DFT results

Cd2Al2S2Se3 in P-3m1, No. 164 by PET-MAD-S 1.6+D3(BJ) (machine-learned potential) => elastic tensor component C44 14.47 GPa, Poisson's ratio νH in the Hill approximation 0.293
GeSi4C4Sn in I-4, No. 82 by PET-OMat-S+D3(BJ) (machine-learned potential) => mean atomic volume 13.0 A^3/atom
WMnNiAl in F-43m, No. 216 by DFT-r2SCAN => mean atomic volume 12.6 A^3/atom
HgCu4 in I4/m, No. 87 by AM05 => mean atomic volume 13.1 A^3/atom
Zn2ScIn3O8 in R-3m, No. 166 by r²SCAN+D3(BJ)-ATM => directional harmonic mean hole mass ⟨1/mh*⟩⁻¹ 1.308 mₑ
CdAuSn in F-43m by DFT-PBEsol (remark: without LO-TO splitting) => ω_max(Γ) 125 cm-1
GeBiTe2Se in C2, No. 5, under biaxial strain of +1% in the (001) plane by r²SCAN+D3(BJ) => a-axis length 7.282 Å, lattice parameter b 12.51 Å, c-axis lattice parameter 7.178 Å, mass per unit volume 6.256 g/cc, average nearest-neighbor distance 2.592 Å, distance from germanium to the closest atom in its first coordination shell 2.384 Å
Sc2InAuO6 in P-1 by RPA@r²SCAN => mixing energy relative to Sc3AuO6 and In3AuO6 in the P-1 structure 1.729 meV per atom
Al4N3P in Cm, +0.75% shear strain between [010] and [100] by DFT-r2SCAN => elastic strain energy 0.202 meV per atom, tangential stress 0.687 GPa
ScGaAl2N4 in Pmm2, +3% biaxial strain in the (001) plane by DFT-r2SCAN => largest Al–ligand distance in the first coordination shell 1.933 Å, lattice strain perpendicular to the (001) planes -4.010 %
Ti2S in P-3m1, No. 164 by DFT-PBEsol => density of electronic states g(E) within roughly 0.2 eV on either side of the Fermi level 0.547 states/eV per atom, ⟨vF⟩ 2.224 10⁵ m/s, Voigt–Reuss–Hill shear modulus 53.23 GPa, Young's modulus E in the Hill approximation 140.8 GPa, elastic tensor component C11 205.0 GPa, elastic tensor component C12 77.57 GPa
Zr2S2SeTe in P3m1, No. 156 by optB88-vdW => lowest optical-branch frequency at the BZ center (negative for an imaginary mode) 26.69 cm-1